Calculated properties

YAu2Al3 (P6/mmm, #191) by DFT-r2SCAN -> Bader partial charge averaged over Y sites 1.74 e, Bader partial charge averaged over Au sites -2.58 e, Bader partial charge averaged over Al sites 1.14 e
Zr2ZnAl (P4/mmm) by DFT-r2SCAN -> Bader partial charge averaged over Zr sites 0.88 e, Bader partial charge averaged over Zn sites -0.98 e, Bader partial charge averaged over Al sites -0.77 e
Ba4NiAu (C2/c) by DFT-r2SCAN -> Bader partial charge averaged over Ba sites 0.90 e, Bader partial charge averaged over Ni sites -1.73 e, Bader partial charge averaged over Au sites -1.86 e
Sc2PdSi (Amm2, #38) by DFT-r2SCAN -> Bader partial charge averaged over Sc sites 1.58 e, Bader partial charge averaged over Pd sites -1.69 e, Bader partial charge averaged over Si sites -1.46 e
TiTa5Ru6 (Immm, #71) by DFT-r2SCAN -> Bader partial charge averaged over Ti sites 1.47 e, Bader partial charge averaged over Ta sites 1.15 e, Bader partial charge averaged over Ru sites -1.21 e
Mg3MnPd4 (P4/mmm, #123) by DFT-r2SCAN -> Bader partial charge averaged over Mg sites 1.58 e, Bader partial charge averaged over Mn sites 0.75 e, Bader partial charge averaged over Pd sites -1.37 e
SmPdPb (P-62m, #189) by DFT-r2SCAN -> Bader partial charge averaged over Sm sites 1.52 e, Bader partial charge averaged over Pd sites -1.10 e, Bader partial charge averaged over Pb sites -0.42 e
Mg3Ag2Zn5 (P-1) by DFT-r2SCAN -> Bader partial charge averaged over Mg sites 1.54 e, Bader partial charge averaged over Ag sites -1.28 e, Bader partial charge averaged over Zn sites -0.41 e
Ni2S3 (R-3c, #167) by DFT-r2SCAN -> Bader partial charge averaged over Ni sites 0.74 e, Bader partial charge averaged over S sites -0.49 e
RbSb(AsO4)2 (P-3, #147) by DFT-r2SCAN -> Bader partial charge averaged over Rb sites 0.91 e, Bader partial charge averaged over Sb sites 3.20 e, Bader partial charge averaged over As sites 2.85 e, Bader partial charge averaged over O sites -1.23 e
La3CoNi (C2/m, #12) by DFT-r2SCAN -> Bader partial charge averaged over La sites 0.83 e, Bader partial charge averaged over Co sites -1.35 e, Bader partial charge averaged over Ni sites -1.14 e
RbGaO2 (Pbca, #61) by DFT-r2SCAN -> Bader partial charge averaged over Rb sites 0.84 e, Bader partial charge averaged over Ga sites 1.92 e, Bader partial charge averaged over O sites -1.38 e
K2SnSi6O15 (P-1, #2) by DFT-r2SCAN -> Bader partial charge averaged over K sites 0.90 e, Bader partial charge averaged over Sn sites 2.71 e, Bader partial charge averaged over Si sites 3.34 e, Bader partial charge averaged over O sites -1.64 e
YAg2Al2 (P4/nmm) by DFT-r2SCAN -> Bader partial charge averaged over Y sites 1.71 e, Bader partial charge averaged over Ag sites -1.91 e, Bader partial charge averaged over Al sites 1.05 e
Ti3Ni2Si3 (Cmcm, #63) by DFT-r2SCAN -> Bader partial charge averaged over Ti sites 1.34 e, Bader partial charge averaged over Ni sites -0.93 e, Bader partial charge averaged over Si sites -0.72 e
C14H9BrO3S (P21) by r2SCAN+rVV10 -> Bader partial charge averaged over C sites 0.17 e, Bader partial charge averaged over H sites 0.09 e, Bader partial charge averaged over O sites -1.15 e, Bader partial charge averaged over S sites 0.37 e, Bader partial charge averaged over Br sites -0.06 e